DFT results

Calculations on As substituting for O (4-fold site) in hexagonal InGaO3 (space group P63/mmc) (on 1 of 18 sublattice sites) with v2-sregTM yield a net spin moment of the cell of 1.001 μB and a largest spin moment on one atom of 0.310 μB.
Calculations on a neutral O vacancy (next to 1 In and 1 Ti) in Ba3Ti2InO9 (space group P-3m1) (30-atom cell) with DFT-HSE06 yield a net spin moment of the cell of 0.000 μB and a largest spin moment on one atom of 0.000 μB.
With DFT (LDA), we obtain for Pd substituting for Zn in Zn2SiO4 phase II (on 1 of 12 sublattice sites) a net spin moment of the cell of 1.999 μB and a largest spin moment on one atom of 1.271 μB.
With PBEsol+SOC, we obtain for Mo substituting for Ta in tetragonal KNaLaTaO5 (space group P4/nmm) (on 1 of 4 sublattice sites) a net spin moment of the cell of 0.991 μB, a largest spin moment on one atom of 0.751 μB and a largest orbital moment on one atom, in size of 0.046 μB.
Calculations on neutral Li at an interstitial site in rhombohedral PbGe2Br6 (space group R-3m) (36-site supercell) with DFT-HSE06 (remark: doubtful) yield a net spin moment of the cell of 0.500 μB and a largest spin moment on one atom of 0.051 μB.
With DFT-r2SCAN, we obtain for P substituting for Sb (site 1 of 3) in Ca2TiPd3Sb4 (space group C222) (1 in 12) (remark: doubtful) a net spin moment of the cell of 1.388 μB and a largest spin moment on one atom of 0.490 μB.
Calculations on Se substituting for Sb (site 2 of 2) in monoclinic B6P3AsSb2 (space group Cm) (on 1 of 12 sublattice sites) with DFT-r2SCAN (remark: doubtful) yield a net spin moment of the cell of 0.112 μB and a largest spin moment on one atom of 0.048 μB.
With DFT-r2SCAN, we obtain for a neutral Na interstitial in trigonal RbNaPtF6 (space group P312) (27-site supercell) a net spin moment of the cell of 1 μB and a largest spin moment on one atom of 0.222 μB.
Calculations on a neutral In-site vacancy (site 5 of 5) in orthorhombic In5GaP5Sb (space group Pmm2) (24-site supercell) with r2SCAN+D3(BJ)-ATM (remark: doubtful: the moment doesn't fit the electron count, so bands are partly filled on this k-mesh) yield a net spin moment of the cell of 1.22 μB and a largest spin moment on one atom of 0.372 μB.
Calculations on a neutral I-site vacancy (site 1 of 3) in monoclinic Rb2CoI4 (space group P21/m) (28-site supercell) with rSCAN yield a net spin moment of the cell of 11 μB and a largest spin moment on one atom of 2.451 μB.
With DFT-r2SCAN, we obtain for Re substituting for Ti in ilmenite NiTiO3 (on 1 of 8 sublattice sites) (remark: not the ground state; doubtful: the run may have ended in a false, metastable or unconverged electronic or spin state) a net spin moment of the cell of 15 μB.
Calculations on Mn substituting for Y in fergusonite YNbO4 (on 1 of 4 sublattice sites) with OFR2 yield a net spin moment of the cell of 4 μB and a largest spin moment on one atom of 3.596 μB.
Calculations on Fe substituting for Mn in tetragonal MnAg3Se4 (space group I-42m) (on 1 of 4 sublattice sites) with DFT-HSE06 yield a net spin moment of the cell of 9.058 μB and a largest spin moment on one atom of 3.908 μB.
With DFT-PBEsol, we obtain for P substituting for Te in tetragonal SrAgTeF (space group P4/nmm) (on 1 of 8 sublattice sites) (remark: doubtful) a net spin moment of the cell of 0.329 μB and a largest spin moment on one atom of 0.075 μB.
Calculations on Rh substituting for Si (4-fold site) in benitoite-type BaSi4O9 (on 1 of 8 sublattice sites) with DFT-r2SCAN yield a net spin moment of the cell of 1 μB and a largest spin moment on one atom of 0.471 μB.
With DFT-r2SCAN, we obtain for Mn substituting for Sn in tetragonal Sn2TiO4 (space group P42/mbc) (on 1 of 8 sublattice sites) a net spin moment of the cell of 5 μB and a largest spin moment on one atom of 4.067 μB.